## Cu2SiS3 (Cmc2_1, no. 36)
r²SCAN+rVV10 with the gap of HSE06, with independent particles results
largest principal refractive index in the long-wavelength limit: 2.73
WDD single-effective-oscillator energy E_o: 5.3 eV

## BaGa2Sb2O7 (R32, no. 155)
r²SCAN with the gap of HSE06, with independent particles results
largest principal refractive index in the long-wavelength limit: 1.85
WDD single-effective-oscillator energy E_o: 8.2 eV

## SrZrGeO5 (C2/c)
r²SCAN with the gap of HSE06, with independent particles results
largest principal refractive index in the long-wavelength limit: 1.87
WDD single-effective-oscillator energy E_o: 10.0 eV

## Ba5Bi2O2 (Ima2, no. 46)
r²SCAN with the gap of HSE06, with independent particles results
largest principal refractive index in the long-wavelength limit: 2.76
WDD single-effective-oscillator energy E_o: 3.2 eV

## K2Sr2Si2O7 (P-31m, no. 162)
r²SCAN with the gap of HSE06, with independent particles results
largest principal refractive index in the long-wavelength limit: 1.65
WDD single-effective-oscillator energy E_o: 12.6 eV

## Mg3MoN4 (Pmn21)
r²SCAN with the gap of HSE06, with independent particles results
largest principal refractive index in the long-wavelength limit: 2.28
WDD single-effective-oscillator energy E_o: 7.1 eV

## α-quartz GeO2, gap: G0W0
r²SCAN with the gap of G₀W₀@r²SCAN, with independent particles results
largest principal refractive index in the long-wavelength limit: 1.64
WDD single-effective-oscillator energy E_o: 13.1 eV

## TiSn2O6 (P4_2/mnm, no. 136)
r²SCAN with the gap of HSE06, with independent particles results
largest principal refractive index in the long-wavelength limit: 2.16
WDD single-effective-oscillator energy E_o: 8.4 eV